Computed values

Compound  Space group  Case  Method  Remark  Result
Ru_5/GaN(10-10) (clean surface)  -  without surface reaction  r2SCAN+rVV10  this method missed its lab check; a larger cell may hold a lower, longer shape  energy change on going from the flat-lying to the heaped or upright form 0.47 eV
oxidative attack of aqueous HO₂⁻ on the Si–Ge bond of the Si(OH)₃–Ge(SiH₃)₃ cluster model of SiGe  -  extra explicit H2O: 3, etchant: 1 mol/L, reaction type: multistep oxidation  ωB97M-V/SMD//B3LYP-D4  this method missed its lab check  Gibbs energy ΔG of the post-reactive complex relative to the reactants at infinite separation (25 °C) -450.0 kJ/mol
Sn₄Ni₃  C2/m  Ni3Sn4-type structure, axes b < c < a, β = 105°, in shear on (100) along [010], other stresses relaxed  r²SCAN  -  true shear stress at a shear strain of 21% 9.05 GPa; true shear stress at a shear strain of 24.5% 9.50 GPa; true shear stress at a shear strain of 26.2% 9.47 GPa; true shear stress at a shear strain of 28% 6.34 GPa
reaction Al(N(CH3)2)3* → Al(N(CH3)2)2* + N(CH3)2* on Al-terminated θ-CuAl2(001) precovered with 2.2 Me-amd per nm²  -  1.83 nm² cell, Me-amd: N,N'-dimethylacetamidinate  optB88-vdW//rev-vdW-DF2  the same calculation in rev-vdW-DF2 missed its lab check on clean surfaces' barriers; the layer rearranges into a higher form than its reference, and a lower one may exist; the layer has a lower arrangement that the search missed  barrier height from the adsorbed reactant to the transition state 1.17 eV
P-4m2 InAlP₂ doped with 1.4×10²¹ cm⁻³ Zn (12.5% of the In sites)  -  long-range-ordered alloy, regularly spaced neutral dopants, constrained to the pristine r2SCAN cell, no SO coupling  r²SCAN  the same calculation in HSE06 missed its lab check  theoretical E_g(charged) − E_g(neutral) for the undoped host with as many holes in jellium 0.054 eV; m*_opt (undoped host + jellium, same hole concentration) 0.702 mₑ; unscreened plasma energy of the undoped host at the same hole concentration with a jellium background 1.63 eV
Sn-O bond breaking by HF(aq) in SnO₂ modeled as a Sn(OH)F₂-OSn(OH)₃ cluster  -  3 additional explicit waters, etchant concentration 1 mol/L, via initial coordination of the entering group to the metal  r2SCAN-D4/SMD//B3LYP-D4  this method missed its lab check; the change with temperature is unreliable; the metal has fewer neighbors than in many solids, so may react far more easily than its film; the metal may hold too few waters; ωB97M-V's barriers on metals are below measured ones; forms with a further bridge, which can be much lower, were left out  log10 of the pseudo-first-order Eyring rate constant per bond in s⁻¹ at 80 °C and 1 mol/L etchant 3.1
surface reaction Al(CH₃)₃(a) → Al(CH₃)₂(a) + CH₃(a) on Al-terminated Al₃Ta(110) with I preadsorbed at 5.7 atoms nm⁻²  -  surface cell area 1.4 nm²  r2SCAN+rVV10//rev-vdW-DF2  the same calculation in rev-vdW-DF2 missed its lab check on clean surfaces' barriers; any barrier to entering the layer is left out; only an estimate, as no saddle converged  transition-state energy referenced to the vapor-phase reactant -0.29 eV
Al₂SiO₅/GaN(0001) interface  -  Ga atom (bonded to 3 N at 1.87 to 1.89 Å and 1 H at 1.95 Å; bonded to the added H; 3.4 Å into the GaN from the interface at the N face (000-1) of GaN) at interstitial H (charge +1; 5.4 Å into the GaN from the interface at the N face (000-1) of GaN) in a stack  PBEsol ΔSCF on HSE06 geometries  atoms' shifts narrowly missed their lab check; one small model of the interface  Ga 2p core-level shift (CLS) referenced to the same atom in the defect-free cell 1.15 eV; initial-state contribution to the Ga 2p core-level shift relative to the same atom without the defect 1.27 eV; final-state contribution to the Ga 2p core-level shift relative to the same atom without the defect -0.12 eV
a-InGaZnO (In:Ga:Zn = 10:1:1)  -  O atom (bonded to 3 In and 1 Zn; 2.75 Å from the defect) at an O vacancy holding one H (charge +1; as H on metal; the missing O was bonded to 1 In, 1 Ga and 1 Zn; nearest metals Ga at 1.8 Å, Zn at 2.0 Å, In at 2.2 Å, In at 3.3 Å and In at 3.7 Å)  LAK on r2SCAN geometries  such values missed their lab check; a learned potential made the glass; the structure isn't a minimum in HSE06; the sign means little, as η is near 1  ¹⁷O quadrupole coupling C_Q (eQV_zz/h) 1.87 MHz
thermal ALD of Co on Co(0001) from Co(iPr-amd)2, then O2, then CH3OH  -  doses: 10 Pa for 2 s then 100 Pa for 10 s then 100 Pa for 10 s, with 5 s purges, iPr-amd: N,N'-diisopropylacetamidinate  a mean-field microkinetic model on r2SCAN+rVV10//rev-vdW-DF2 (worse than guessing on published processes)  this model missed its lab check; the precursor already loosens a ligand as it lands; the model has no sink for the precursor's carbon, so any that stays limits growth; the precursor may be bound too weakly, as this method favours another spin; saturation is unsure, as dense layers rebuild the surface; self-limited growth  net Co deposition per ALD cycle at 300 °C 0.35 atoms/nm²
alpha-quartz SiO2  P3221  Tc on Si's site, net spin 3 μB at charge 0 and 4 μB at charge -1  HSE06  -  (0/-) CTL above the VBM 4.98 eV; (0/-) CTL below the CBM 2.84 eV
m-HfO₂(-111) bearing 2.3 nm⁻² terminal and 2.3 nm⁻² bridging OH, then with F substituted for OH at 3.1 nm⁻²  -  recoil ejection of HfF from the surface, Hf at z_top − 1.85 Å (z_top = highest atom), HfF kicked as one unit along the outward normal, bonded to the surface via 5 Hf-O and 1 Hf-F, A = 1.31 nm², T = 0 K  PBEsol on r2SCAN geometries  not checked against measurements  frozen-fragment dissociation energy for loss of neutral HfF 20.24 eV